Computed values

| formula | system | functional | remark | result |
|---|---|---|---|---|
| (0001) face of β-Si3N4 bearing 6.0 NH2 and 6.0 NH per 100 Å² | reaction N-H* + InEt3 → N-InEt2* + C2H6 (first ligand exchange), computational cell spanning 1.50 nm^2 | RPBE//r2SCAN+rVV10 | not checked against measurements | adsorption energy prior to reaction (negative values indicate binding) 0.21 eV; overall reaction energy ΔE (isolated reactants → isolated products) -0.36 eV; reaction energy from separated reactants to separated products at the most favorable site found 0.00 eV; energy of reaction with all products still adsorbed, relative to the isolated reactants -0.17 eV; energy of desorption of the volatile reaction product -0.20 eV |
| clean InAs (111)B substrate with the (2×2) surface structure | reaction H2O(g) → OH* + H* (dissociative adsorption) at two atoms of one trimer (bare As and bare As), 1.92 nm² simulation cell | rev-vdW-DF2//r2SCAN+rVV10 | not checked against measurements | adsorption energy prior to reaction, negative for binding -0.22 eV; E(product) − E(separated reactants) 0.46 eV |
| amorphous SiO2 with 4.1 F per nm² | ligand transfer F* + Ga(CH3)3 → CH3* + GaF(CH3)2, which hands CH3 to a top Si atom (originally bonded to 3 O and 1 F), 1.45 nm² cell | RPBE//r2SCAN+rVV10 | not checked against measurements; one patch of a glass that a learned potential made; the surface is metastable, as it has a lower form | pre-reaction adsorption energy, negative for a bound state 0.31 eV; overall reaction energy, separated reactants to separated products -0.01 eV; energy of the adsorbed products relative to the separated reactants, before desorption 0.15 eV; energy to desorb the gaseous product -0.16 eV |
| H-terminated Si(100)-(2×1) with one H per dimer atom | reaction Si-H* + PCl3 → Si-PCl2* + HCl (ligand exchange on a hydrogen-ended surface), computational cell spanning 1.18 nm^2 | rev-vdW-DF2//r2SCAN+rVV10 | not checked against measurements | adsorption energy prior to reaction (negative values indicate binding) -0.33 eV; overall reaction energy ΔE (isolated reactants → isolated products) -0.16 eV; energy of reaction with all products still adsorbed, relative to the isolated reactants -0.32 eV; energy of desorption of the volatile reaction product 0.16 eV |